crystal & symmetry & theory & remark & effective mass of electrons [mₑ] \\
\hline
CsZnInBr$_4$Cl$_2$ & C2 & DFT-PBEsol & - & 0.59 \\
Zn6S3Se2Te & P3m1 & r2SCAN+rVV10 & - & 0.16 \\
ordered In$_{0.2}$Ga$_{0.4}$Al$_{0.4}$P & Imm2 & DFT (LDA) & doubtful & 0.35 \\
LiSr$_2$AgO$_4$ & P4/mmm & TASK & - & 1.47 \\
Sr5Se4Te & Immm & DFT-r2SCAN & doubtful & 0.39 \\
copper(I) phosphate (Cu$_3$PO$_4$) & P-3m1 & DFT-r2SCAN & - & 0.82 \\
MgLu$_2$HfO$_6$ & R-3 & DFT-HSE06 & - & 0.45 \\
CsMg4As3 & P4/mmm & mBJ & - & 0.39 \\
K4NiSb2S8 & P-1 & DFT-PBEsol & - & 1.36 \\
ordered PbCdS$_{0.5}$Se$_{1.5}$ & R3m & TASK & - & 0.21 \\
YScSb$_2$O$_8$ & I-4m2 & HLE16 & - & 0.62 \\
PtN$_2$O$_2$ & R-3m & LAK & - & 2.41 \\
HfZrTiS6 & P3m1 & rVV10 & doubtful & 1.02 \\
CdHgZnSe3 & P3m1 & DFT-r2SCAN & - & 0.05 \\
ordered Mg$_{0.2}$Zn$_{0.8}$S$_{0.8}$Se$_{0.2}$ & R3m & DFT-r2SCAN & - & 0.20 \\
Y$_2$ScAu$_3$O$_6$ & C2/m & vdW-DF2 & doubtful & 0.46 \\